compound, symmetry, functional, S–T gap normalized to the singlet excitation energy [%]
GeTe₂Se₂S₆O₁₈F₆, P1̄, derived from the Bethe-Salpeter equation (on r2SCAN's bands) and from G0W0 with the Bethe-Salpeter equation (from r2SCAN), 69